{"compound": "monoclinic Ge1 Si3 Ti2", "space_group": "C2", "method": "r2SCAN", "electronic DOS in a window of about ±0.2 eV centered on the Fermi energy [states/eV per atom]": 0.346}
{"compound": "trigonal Ge2 Si3 Sn1", "space_group": "P3m1", "system": "As(Ge) (next to 4 Si), at a (0001) biaxial strain of +1% (ordered structure's axes), site fraction 1/8", "method": "PBEsol", "lattice constant a [angstrom]": 4.066, "unit cell dimension c [angstrom]": 9.757, "average bond length at the dopant site (4 nearest neighbors) [angstrom]": 2.482, "volumetric strain based on volume per atom [%]": -0.539}
{"compound": "monoclinic InGaAl2S6 (indium gallium aluminum sulfide)", "space_group": "Cm", "system": "(010) face, 3.7 Å slab", "method": "PBEsol", "conduction band minimum below the vacuum level [eV]": 4.18}
{"compound": "rhombohedral BiSb3 (bismuth antimonide)", "space_group": "R3m", "system": "Ga(Sb) (next to 6 Sb), on 1 of 21 sublattice sites", "method": "PBE", "electronic DOS in a window of about ±0.4 eV centered on the Fermi energy [states/eV per atom]": 0.272}
{"compound": "InB5As6", "space_group": "Pm", "method": "r2SCAN", "computed electronic band gap [eV]": 0.00}
{"compound": "CsCl-type CsH(110) surface", "space_group": "Pm-3m", "system": "16.3 Å slab", "method": "PBE+D3(BJ)", "computed electronic band gap [eV]": 2.25, "expt.": "CsH (Fm-3m): band gap = 4.4 eV (at zero pressure)"}
{"compound": "monoclinic Ge2 Hf1 Si6 Zr3", "space_group": "C2", "method": "PBE", "computed electronic band gap [eV]": 0.00}
{"compound": "CsSbO2", "space_group": "C2/c", "system": "(001) surface, 9.4 Å film", "method": "LAK", "remark": "doubtful: it includes the strain energy of another functional's geometry", "surface formation energy [J/m^2]": 0.31}
{"compound": "Li2VO3", "space_group": "Cc", "system": "(010) surface, 12.7 Å film", "method": "PBE", "largest on-site spin moment [Bohr magnetons]": 1.103}
{"compound": "hexagonal close-packed Zr", "system": "V(Zr)⁰, calculated in a cell of 36 atoms", "method": "PBE", "electronic DOS in a window of about ±0.4 eV centered on the Fermi energy [states/eV per atom]": 1.085}
{"compound": "trigonal In5GaN6 (indium gallium nitride)", "space_group": "P3m1", "system": "Ga(i)⁰, calculated in a cell of 36 atoms", "method": "PBEsol", "computed maximum bandgap in the neighbourhood of the Fermi energy [eV]": 0.394, "computed E_LUMO − E_HOMO [eV]": 0.000}
{"compound": "rutile CrO2", "space_group": "P42/mnm", "system": "(001) surface, 7.2 Å film", "method": "WC", "net magnetic moment μ [μB per atom]": 0.67}
{"compound": "trigonal Re-Ru compound ReRu(10-10) surface", "space_group": "P-3m1", "system": "9.5 Å slab", "method": "LDA", "electronic DOS in a window of about ±0.2 eV centered on the Fermi energy [states/eV per atom]": 0.898}
{"compound": "EuO (europium oxide)", "system": "slab model of the (110) surface, thickness ≈ 9 Å", "method": "HSE06", "largest on-site spin moment [Bohr magnetons]": 6.756}
{"compound": "CoFe", "system": "(010) film, about 8 Å thick ({110} on the underlying cubic axes), with Al for the outermost Fe", "method": "PBE", "electronic DOS in a window of about ±0.2 eV centered on the Fermi energy [states/eV per atom]": 0.903, "spin polarization near the Fermi level [%]": -48.25, "largest on-site spin moment [Bohr magnetons]": 2.412}
{"compound": "MgScGaO4", "space_group": "R3m", "system": "neutral Mg-on-Ga antisite, 28-atom cell", "method": "PBE", "average outward displacement of the defect's nearest neighbors [angstrom]": 0.063, "greatest distance moved by any host atom [angstrom]": 0.120}
{"compound": "orthorhombic Al1 F1 O1", "space_group": "Pmmn", "system": "ultrathin sheet, 1-layer-thick film", "method": "PBEsol+D3(BJ)", "conduction band minimum below the vacuum level [eV]": 2.27}
{"compound": "rhombohedral C1 Hf2 N1", "space_group": "R-3m", "system": "N(i)⁰, calculated in a cell of 28 atoms", "method": "PBEsol", "greatest distance moved by any host atom [angstrom]": 0.192}
{"compound": "Ge2 H1 Sn2", "system": "ultrathin sheet, F substitution at the outermost H sites", "method": "LDA", "work function φ [eV]": 7.34}
{"compound": "Rh2O3(III)-type In2O3", "system": "O(i)⁰, supercell size: 40 atoms, chemical potential limit: O-rich", "method": "LDA", "remark": "doubtful: it includes the strain energy of another functional's geometry", "E_f [eV]": 1.31}
{"compound": "monoclinic Al5 As5 In1 P1", "space_group": "Cm", "method": "PET-OMat-S (machine-learned potential)", "polycrystalline longitudinal sound velocity [km s⁻¹]": 5.535, "transverse acoustic velocity vT in polycrystalline form [km s⁻¹]": 3.161, "θD from elastic constants [K]": 362.8}
{"compound": "orthorhombic Sr2Ge (strontium germanide)", "space_group": "Pnma", "system": "(010) face, 10.2 Å slab", "method": "revPBE+D3", "conduction band minimum below the vacuum level [eV]": 1.23}
{"compound": "orthorhombic Pb3 Se2 Te1", "space_group": "Immm", "system": "Se(Pb)⁰ (site 1 of 2), calculated in a cell of 30 atoms", "method": "r2SCAN", "average outward displacement of the defect's nearest neighbors [angstrom]": 0.053, "greatest distance moved by any host atom [angstrom]": 0.319}
{"compound": "Heusler Ni2MnSn", "space_group": "Fm-3m", "system": "(110) surface, 8.6 Å film", "method": "PBE", "electronic DOS in a window of about ±0.2 eV centered on the Fermi energy [states/eV per atom]": 0.654, "spin polarization near the Fermi level [%]": -29.11, "largest on-site spin moment [Bohr magnetons]": 3.757}